When the (210) surface of In3AlSb4 [P-43m] (ending in half a plane of In over Sb, from the bulk band edges) is calculated with r2SCAN+rVV10, the electron affinity is 4.08 eV.

We ran r2SCAN meta-GGA on the (0001) facet of rhombohedral NaLi3BaB6O12 [#148] (outermost layer Ba, subsurface 3 O, from the bulk band edges) and found that its electron affinity is -1.00 eV.

When the (112) facet of tetragonal RbBa4Sb3O [#140] (outermost layer half a plane of Rb2O2, subsurface Ba, from the bulk band edges) is calculated with HSE06 hybrid DFT, the electron affinity is 0.94 eV.

We ran r2SCAN meta-GGA on the (201) surface of TlEuMo2O8 [P4/nnc] (ending in O (out of Mo2O2) over Tl (out of TlEu), O, half a plane of Mo2O2, O, O, Eu (out of TlEu), O, O, O, Mo2O (out of Mo2O2) and O, from the bulk band edges) and found that its electron affinity is 6.96 eV.

When the (101) facet of cotunnite (lead(II) chloride) (outermost layer Cl, subsurface Pb, from the bulk band edges) is calculated with HSE06 hybrid DFT, the electron affinity is 2.87 eV.

When the (310) facet of tetragonal NbVO4 [#109] (outermost layer 2 O, subsurface NbV, from the bulk band edges) is calculated with r2SCAN+U, the electron affinity is 4.88 eV.

When the (101) facet of tetragonal SmMg2H7 [#92] (outermost layer H, subsurface 2 H, from the bulk band edges) is calculated with r2SCAN meta-GGA (remark: 4f levels left out), the electron affinity is 2.91 eV.

We ran r2SCAN+rVV10 on the (100) facet of monoclinic lutetium thiophosphate (LuPS4) [#14] (outermost layer S, subsurface S and S, from the bulk band edges) and found that its electron affinity is 4.26 eV.

When the (11-1) facet of monoclinic Cu2CdGeTe2Se2 [#5] (outermost layer CuSe, subsurface CuTe, from the bulk band edges) is calculated with r2SCAN+rVV10, the electron affinity is 5.20 eV.

When the (001) facet of monoclinic GdBiO4 [#14] (outermost layer O, subsurface GdO, from the bulk band edges) is calculated with r2SCAN meta-GGA, the electron affinity is 5.21 eV.

We ran HSE06 hybrid DFT on the (110) facet of cubic stannic oxide [#205] (outermost layer O, subsurface Sn2O2, from the bulk band edges) and found that its electron affinity is 5.73 eV. In the lab, SnO2 (P42/mnm) shows an electron affinity of 4.8 eV.

We ran HSE06 hybrid DFT on the (11-20) facet of hexagonal La3MnFeS7 [#173] (outermost layer La, subsurface LaS2, from the bulk band edges) and found that its electron affinity is 2.17 eV.